First-principles data

Task: estimate the r2SCAN result for CaNiGe2 in Cmcm.
Answer: room-temperature resistivity 21.9 uOhm cm

Q: What does r2SCAN give for Nb4C3O2 in R-3m, no. 166?
A: The room-temperature resistivity is 143.0 uOhm cm.

Q: What does r2SCAN give for HfTa6Mo5 in P4/mmm?
A: The room-temperature resistivity is 19.4 uOhm cm.

Q: What does r2SCAN give for In7HfO12 in R-3?
A: The room-temperature resistivity is 20.5 uOhm cm.

Task: estimate the r2SCAN result for Sc3Al8Ge in Pmmm.
Answer: room-temperature resistivity 12.2 uOhm cm

Q: What does PBEsol give for WC-type NbN in P-6m2?
A: The room-temperature resistivity is 30.4 uOhm cm.
Measurements on NbN (cubic, Fm-3m) find a resistivity of 58 μΩ cm.

Task: estimate the r2SCAN result for CuAuAl4 in P4/mmm, no. 123.
Answer: room-temperature resistivity 6.6 uOhm cm

Q: What does r2SCAN give for MgHfGa2 in P4/mmm, no. 123?
A: The room-temperature resistivity is 10.4 uOhm cm.

Task: estimate the r2SCAN result for RbAg3Au2 in P6/mmm.
Answer: room-temperature resistivity 8.7 uOhm cm

Q: What does r2SCAN give for MgHfAgB3 in R-3m, no. 166?
A: The room-temperature resistivity is 11.3 uOhm cm.

Task: estimate the r2SCAN result for CoNi2Be3 in P-3m1, no. 164.
Answer: room-temperature resistivity 4.5 uOhm cm

Q: What does r2SCAN give for LuHf3Be4Ge4 in P-6m2, no. 187?
A: The room-temperature resistivity is 15.9 uOhm cm.

Q: What does r2SCAN give for MgHfIr2 in Fm-3m, no. 225?
A: The room-temperature resistivity is 9.8 uOhm cm.

Task: estimate the r2SCAN result for SrGaSn in P3m1, no. 156.
Answer: room-temperature resistivity 79.5 uOhm cm

Q: What does r2SCAN give for LaCu2Al3 in P6/mmm, no. 191?
A: The room-temperature resistivity is 16.3 uOhm cm.

Q: What does r2SCAN give for Hf4AlC2 in Cmcm?
A: The room-temperature resistivity is 32.9 uOhm cm.